Task: estimate the phonons alone in r2SCAN, at 300 K result for Ti2Mo2C3 (C2/m).
Answer: r2SCAN electron mean free path at 300 K, including any spin-orbit correction 7.5 nm and intrinsic (phonon-limited) resistivity ρ at 300 K 21.45 μΩ-cm

Q: What does the Boltzmann equation for a metal (on r2SCAN's electron-phonon coupling, with PBEsol's spin-orbit correction) give for the Sc-Pb compound ScPb (I4₁/amd)?
A: The r2SCAN electron mean free path at 300 K, including any spin-orbit correction is 11.6 nm, the resistivity due to phonon scattering at 300 K, calculated with the r2SCAN functional and any correction for spin-orbit interaction is 32.75 μΩ-cm, the ρ(300 K) for 8 nm × 8 nm wire (r2SCAN, SOC-corrected where applicable) is 75.1 μΩ-cm, the electron transport relaxation time τtr at 300 K (Drude model, r2SCAN, incl. any SOC correction) is 23.0 fs, the r2SCAN electrical resistivity anisotropy ratio (max/min, including any SOC correction) is 1.38 and the phonon-limited resistivity at 300 K along the most conductive direction (r2SCAN, with any spin-orbit correction) is 29.74 μΩ-cm.

Q: What does phonons alone in r2SCAN, at 300 K give for niobium nickel germanide (Nb₄NiGe) (P4/mcc)?
A: The r2SCAN electron mean free path at 300 K, including any spin-orbit correction is 1.7 nm and the intrinsic (phonon-limited) resistivity ρ at 300 K is 119.76 μΩ-cm.

Task: estimate the phonons alone in r2SCAN, at 300 K result for ScPd (Pm-3m).
Answer: r2SCAN electron mean free path at 300 K, including any spin-orbit correction 7.7 nm and intrinsic (phonon-limited) resistivity ρ at 300 K 10.77 μΩ-cm

Task: estimate the the Boltzmann equation for a metal (on r2SCAN's electron-phonon coupling, with PBEsol's spin-orbit correction) result for HfTi2N (Cmmm).
Answer: r2SCAN electron mean free path at 300 K, including any spin-orbit correction 8.8 nm, resistivity due to phonon scattering at 300 K, calculated with the r2SCAN functional and any correction for spin-orbit interaction 21.97 μΩ-cm, ρ(300 K) for 8 nm × 8 nm wire (r2SCAN, SOC-corrected where applicable) 35.1 μΩ-cm, electron transport relaxation time τtr at 300 K (Drude model, r2SCAN, incl. any SOC correction) 17.7 fs, resistivity anisotropy ρ_max/ρ_min 1.70 and minimum eigenvalue of the electron-phonon resistivity tensor ρe-ph at 300 K 18.42 μΩ-cm

Q: What does phonons alone in r2SCAN, at 300 K give for titanium vanadium carbide (TiVC₂) (R3̄m)?
A: The r2SCAN electron mean free path at 300 K, including any spin-orbit correction is 4.1 nm and the intrinsic (phonon-limited) resistivity ρ at 300 K is 27.19 μΩ-cm.

Q: What does phonons alone in r2SCAN, at 300 K give for terbium aluminum germanide (TbAl₂Ge₂) (P3̄m1)?
A: The r2SCAN electron mean free path at 300 K, including any spin-orbit correction is 9.8 nm and the resistivity due to phonon scattering at 300 K, calculated with the r2SCAN functional and any correction for spin-orbit interaction is 18.39 μΩ-cm.

Task: estimate the phonons alone in r2SCAN, at 300 K result for LaRh2Si2 (I4/mmm).
Answer: r2SCAN electron mean free path at 300 K, including any spin-orbit correction 8.1 nm and intrinsic (phonon-limited) resistivity ρ at 300 K 23.98 μΩ-cm

Task: estimate the the Boltzmann equation for a metal (on r2SCAN's electron-phonon coupling, with PBEsol's spin-orbit correction) result for Y2SnTe (R-3m).
Answer: r2SCAN electron mean free path at 300 K, including any spin-orbit correction 19.8 nm, resistivity due to phonon scattering at 300 K, calculated with the r2SCAN functional and any correction for spin-orbit interaction 35.99 μΩ-cm, ρ(300 K) for 8 nm × 8 nm wire (r2SCAN, SOC-corrected where applicable) 112.4 μΩ-cm, Drude relaxation time at 300 K 34.0 fs, r2SCAN electrical resistivity anisotropy ratio (max/min, including any SOC correction) 1.16 and phonon-limited resistivity at 300 K along the most conductive direction (r2SCAN, with any spin-orbit correction) 34.31 μΩ-cm

Q: What does phonons alone in r2SCAN, at 300 K give for scandium zirconium nitride (ScZrN₂) (P4/mmm)?
A: The r2SCAN electron mean free path at 300 K, including any spin-orbit correction is 10.7 nm and the intrinsic (phonon-limited) resistivity ρ at 300 K is 10.69 μΩ-cm.

Q: What does phonons alone in r2SCAN, at 300 K give for SrCa2Zn2 (Cmmm)?
A: The r2SCAN electron mean free path at 300 K, including any spin-orbit correction is 8.2 nm and the resistivity due to phonon scattering at 300 K, calculated with the r2SCAN functional and any correction for spin-orbit interaction is 20.49 μΩ-cm.

Task: estimate the the Boltzmann equation for a metal (on r2SCAN's electron-phonon coupling, with PBEsol's spin-orbit correction) result for Cu3Ti-type Cu₃Sn.
Answer: r2SCAN electron mean free path at 300 K, including any spin-orbit correction 16.0 nm, resistivity due to phonon scattering at 300 K, calculated with the r2SCAN functional and any correction for spin-orbit interaction 6.39 μΩ-cm, ρ(300 K) for 8 nm × 8 nm wire (r2SCAN, SOC-corrected where applicable) 15.9 μΩ-cm, electron transport relaxation time τtr at 300 K (Drude model, r2SCAN, incl. any SOC correction) 13.9 fs, resistivity anisotropy ρ_max/ρ_min 1.31 and minimum eigenvalue of the electron-phonon resistivity tensor ρe-ph at 300 K 5.58 μΩ-cm

Task: estimate the phonons alone in r2SCAN, at 300 K result for Ge1 La1 P1 Rh2 (P4/nmm).
Answer: r2SCAN electron mean free path at 300 K, including any spin-orbit correction 3.3 nm and intrinsic (phonon-limited) resistivity ρ at 300 K 52.48 μΩ-cm

As measured, Hf2InC (P63/mmc) has a resistivity of 55 μΩ cm (211 MAX phase, 300 K).
Task: estimate the the Boltzmann equation for a metal (on r2SCAN's electron-phonon coupling, with PBEsol's spin-orbit correction) result for Hf₂InC MAX phase (P6₃/mmc).
Answer: r2SCAN electron mean free path at 300 K, including any spin-orbit correction 15.6 nm, intrinsic (phonon-limited) resistivity ρ at 300 K 12.99 μΩ-cm, ρ(300 K) for 8 nm × 8 nm wire (r2SCAN, SOC-corrected where applicable) 18.9 μΩ-cm, electron transport relaxation time τtr at 300 K (Drude model, r2SCAN, incl. any SOC correction) 22.3 fs, r2SCAN electrical resistivity anisotropy ratio (max/min, including any SOC correction) 5.84 and phonon-limited resistivity at 300 K along the most conductive direction (r2SCAN, with any spin-orbit correction) 9.40 μΩ-cm

Task: estimate the the Boltzmann equation for a metal (on r2SCAN's electron-phonon coupling, with PBEsol's spin-orbit correction) result for Th2C (R-3m).
Answer: r2SCAN electron mean free path at 300 K, including any spin-orbit correction 2.4 nm, resistivity due to phonon scattering at 300 K, calculated with the r2SCAN functional and any correction for spin-orbit interaction 48.78 μΩ-cm, ρ(300 K) for 8 nm × 8 nm wire (r2SCAN, SOC-corrected where applicable) 53.0 μΩ-cm, electron transport relaxation time τtr at 300 K (Drude model, r2SCAN, incl. any SOC correction) 5.4 fs, resistivity anisotropy ρ_max/ρ_min 1.54 and minimum eigenvalue of the electron-phonon resistivity tensor ρe-ph at 300 K 43.10 μΩ-cm

Task: estimate the the Boltzmann equation for a metal (on r2SCAN's electron-phonon coupling, with PBEsol's spin-orbit correction) result for hP12-WB2 (P63/mmc).
Answer: r2SCAN electron mean free path at 300 K, including any spin-orbit correction 10.1 nm, resistivity due to phonon scattering at 300 K, calculated with the r2SCAN functional and any correction for spin-orbit interaction 12.56 μΩ-cm, ρ(300 K) for 8 nm × 8 nm wire (r2SCAN, SOC-corrected where applicable) 16.5 μΩ-cm, Drude relaxation time at 300 K 12.8 fs, r2SCAN electrical resistivity anisotropy ratio (max/min, including any SOC correction) 1.86 and phonon-limited resistivity at 300 K along the most conductive direction (r2SCAN, with any spin-orbit correction) 8.70 μΩ-cm